Computed values

K₃YSc₂Se₆ [C2/m, monoclinic] | r2SCAN+rVV10 | energy separation between the two highest valence bands: 0.00 eV
Rb₂Pu₂Br₇ [Cmmm, orthorhombic] | r2SCAN+U | nearest-neighbour Pu–Br distance: 3.03 Å | nearest-neighbour Rb–Br distance: 3.34 Å
Sr₁₂RhPd₆ [R3̄, rhombohedral] | r2SCAN | average QTAIM atomic volume of Sr: 25.5 Å³ | average QTAIM atomic volume of Rh: 53.5 Å³ | average QTAIM atomic volume of Pd: 52.1 Å³
FePt₂Zn [I4/mmm, tetragonal] | r2SCAN | density of states at the Fermi level: 0.21 per eV per atom